MgAl₄SiAs₆(102) (P4̄2₁m) | r2SCAN | specific surface energy: 1.0 J/m²
CaHf4O9 (I-4), (121) surface | r2SCAN | specific surface energy: 1.0 J/m²
Cu₂Sc₂O₅ (Pna2₁) | HSE06 | calculated Eg: 3.5 eV
Hf₂N₂Po (P6₃/mmc) | HSE06 | calculated Eg: 0.0 eV